According to HSE06, triclinic InAl7Ge8O28 in P1, no. 1 has a formation energy from the elements of -2.26 eV per atom.
At the band alignment (HSE06, as a correction to r²SCAN+rVV10) level, the (110) surface of Cu2CdSnTe4 in I-42m (against: Si) shows a ΔEc vs Si (HSE06) of -0.44 eV, an energy barrier for hole transfer from silicon calculated with the HSE06 hybrid functional of 0.00 eV and a HSE06 carrier barrier min(ΔEc, ΔEv) from Si of -0.44 eV.
According to r²SCAN+rVV10, tetragonal BaC4O4 in I4/mcm, no. 140 has a separation between the STH level and the top of the valence band of 1.24 eV and an EST (hole) of 0.532 eV.
According to r2SCAN, the (100) surface of MnFe5Al6 in Cmmm has a surface energy per unit area of 1.91 J/m^2.
According to r2SCAN, hexagonal Zr5NiSn3 in P63/mcm, no. 193 (face: (1 0 0), rich: Zr) has a minimum surface energy among (100) terminations at the Zr-rich end of the chemical potential range of 1.39 J/m^2 and a work function Φ of the lowest-energy (100) surface termination at the Zr-rich limit of 4.32 eV.
According to r²SCAN, against HSE06's band edges, silver-site palladium in orthorhombic Ag2GeSeS2 in Cmc21, no. 36 has a depth of the donor charge transition level from the CBM of 1.00 eV, a depth of the defect's deepest level from the nearer band edge of 0.46 eV and a depth of the impurity acceptor level above the top of the valence band of 1.22 eV.
At the r2SCAN level, βII-Li3VO4 shows a formation energy from the elements of -2.56 eV per atom.
According to the study of doping limits (r²SCAN+rVV10, against HSE06's band edges), orthorhombic La2Te2S in Pnma, no. 62 has a VBM-referenced Fermi energy at the hole-doping limit of -0.41 eV, an E_CBM − E_pin for n-type doping of -1.39 eV and a max(n-type doping limit below CBM, p-type doping limit above VBM) of -0.41 eV.
At the r2SCAN level, a nitrogen interstitial defect in orthorhombic Ti3Nb2B6 in Cmmm, no. 65 shows an E_bind (single N interstitial) of 0.72 eV, a relaxation volume of one N interstitial of 5.8 Å3 and a N-induced change in net cell magnetic moment (one atom added) of 0.00 Bohr magnetons.
At the r²SCAN+rVV10 level, orthorhombic PtCd7Sb16 in I222, no. 23 shows a theoretical density of 6.61 g/cc, an energy relative to the most stable decomposition products of 123 meV/atom and an energy of cohesion of 2.48 eV per atom.
At the HSE06+TS (on r²SCAN+rVV10's structures) level, rhombohedral BiSbTe3 in R3m, no. 160 (scheme: MBD-FI, parts: layers) shows an exfoliation energy from HSE06 with the Tkatchenko–Scheffler correction of 16.9 meV/Å².
At the r²SCAN+rVV10, for its lowest face level, NiAs-type RhBi in P63/mmc shows an E_surf of 1.03 J/m^2 and a work function Φ of 4.25 eV.